{"formula": "rutile-type MoO2", "case": "(110)-oriented surface, 6.9 Å thick", "xc": "DFT (r2SCAN)", "density of states within about 0.2 eV of the Fermi energy [states/eV per atom]": 0.471}
{"formula": "TaAu", "sg": "P4/mmm", "case": "(110)-oriented surface, 12.2 Å thick", "xc": "hybrid DFT (HSE06)", "density of states within about 0.2 eV of the Fermi energy [states/eV per atom]": 0.609}
{"formula": "Sc2RuNi", "sg": "Fm-3m", "case": "(110) surface, 4.4 Å film", "xc": "HISS", "remark": "doubtful", "density of states within about 0.2 eV of the Fermi energy [states/eV per atom]": 0.451}
{"formula": "HfZrZn4", "sg": "Immm", "case": "(100)-oriented surface, 8.5 Å thick", "xc": "HISS", "density of states within about 0.2 eV of the Fermi energy [states/eV per atom]": 0.678}
{"formula": "Zr4AlC2Sb", "sg": "P-6m2", "case": "(11-20)-oriented surface, 6.7 Å thick", "xc": "SOGGA", "density of states within about 0.2 eV of the Fermi energy [states/eV per atom]": 0.647}
{"formula": "HfZrCSi", "sg": "P4/mmm", "xc": "hybrid DFT (HSE06)", "density of states within about 0.2 eV of the Fermi energy [states/eV per atom]": 0.120}
{"formula": "Ba5Mg4In4", "sg": "C2/m", "case": "(101)-oriented surface, 14.1 Å thick", "xc": "AM05", "density of states within about 0.2 eV of the Fermi energy [states/eV per atom]": 0.842}
{"formula": "V5Al3", "sg": "I-4m2", "case": "(100) surface, 3.7 Å film", "xc": "hybrid DFT (HSE06)", "density of states within about 0.2 eV of the Fermi energy [states/eV per atom]": 0.419}
{"formula": "LaPt2Ga", "sg": "P63/mmc", "xc": "BEEF-vdW", "density of states within about 0.2 eV of the Fermi energy [states/eV per atom]": 0.478}
{"formula": "VCr", "sg": "Cmmm", "xc": "mBEEF", "density of states within about 0.2 eV of the Fermi energy [states/eV per atom]": 0.868, "mean Fermi speed [10⁵ m/s]": 4.816}
{"formula": "La2AgSi", "sg": "P21/m", "case": "(010) surface, 6.6 Å film", "xc": "DFT (r2SCAN)", "density of states within about 0.2 eV of the Fermi energy [states/eV per atom]": 1.027}
{"formula": "Ta5W4Cu", "sg": "P4/mmm", "xc": "DFT (LDA)", "density of states within about 0.2 eV of the Fermi energy [states/eV per atom]": 0.810}
{"formula": "La5As4Bi", "sg": "I4/mmm", "case": "(110)-oriented surface, 9.3 Å thick", "xc": "hybrid DFT (HSE06)", "density of states within about 0.2 eV of the Fermi energy [states/eV per atom]": 0.032}
{"formula": "Pd2Au3Sn2", "sg": "C2/m", "case": "(010)-oriented surface, 5.2 Å thick", "xc": "DFT-PBEsol", "density of states within about 0.2 eV of the Fermi energy [states/eV per atom]": 0.437}
{"formula": "PbNbF6", "sg": "Fm-3m", "xc": "r2SCAN+SOC", "remark": "doubtful: a missing or small moment may come from starting with too little spin, or none", "density of states within about 0.2 eV of the Fermi energy [states/eV per atom]": 1.281}
{"formula": "SrMg2In6", "sg": "Immm", "case": "(100)-oriented surface, 4.4 Å thick", "xc": "DFT (r2SCAN)", "density of states within about 0.2 eV of the Fermi energy [states/eV per atom]": 0.300}